formula; case; method; remark; result
non-crystalline Si3N4 with 4.3 surface NH2 and 4.3 surface NH per square nanometer; "reaction N-[C2H6ClSi]* + MoO2Cl2 → N-MoOCl2(O[C2H6ClSi])* at a full inhibitor layer of dichlorodimethylsilane (bound by SiMe2Cl2 + H* → SiC2H6Cl* + HCl; 2.6 per nm²), 1.16 nm² cell"; r2SCAN+rVV10; "an unconfirmed saddle; one patch of a glass that a learned potential made; the slab has a lower form"; "q_Bader of the reacting N atom at the transition state -2.10 e; q_Bader of the reacting Si atom at the transition state 2.98 e; q_Bader of the reacting Mo atom at the transition state 2.56 e; q_Bader of the reacting O atom at the transition state -1.22 e"
a-HfO2 with an OH site density of 6.7 sites/nm²; "reaction [C6H6N]* + HfCp2Me2 → Me* + [C6H6N]Hf(C5H5)2Me (HfCp2Me2 = bis(cyclopentadienyl)dimethylhafnium) at a full inhibitor layer of aniline (bound by aniline + OH* → C6H6N* + H2O; 4.2 per nm²), 1.19 nm² cell"; r2SCAN+rVV10; one patch of a glass that a learned potential made; "q_Bader of the reacting N atom at the transition state -1.25 e; q_Bader of the reacting C atom at the transition state -0.49 e"